Crystal, Space group, Method, Result
Sc2Ga4O9, P63/mcm, r²SCAN, density 5.29 g/cm³; energy above competing phases 51 meV/atom; cohesive energy 5.63 eV/atom
Hf1 O6 Ta1 Y1, P2₁2₁2₁, "HSE06, of the electrons alone, at long wavelengths", refractive index 2.047; birefringence 0.027
Al2 O5 Sr2, Ima2, HSE, theoretical band gap 4.6 eV
S3 Si1 Sn1, P1, G0W0@r²SCAN, theoretical band gap by G0W0 2.99 eV